Calculated properties

MgO (Fm-3m), Na on Mg's site next to a vacancy of Mg, charge +1, spin 2, about C2v symmetry, nucleus: Na with 6 O at 2.21 to 2.25 Å, part of the defect, 2.25 Å from the atom with the most spin | HSE06 (remark: the isotropic part lacks core polarization) | ²³Na isotropic hyperfine coupling constant -1.87 MHz | anisotropic HFCC b for Na-23 (A_parallel = a + 2b) -0.37 MHz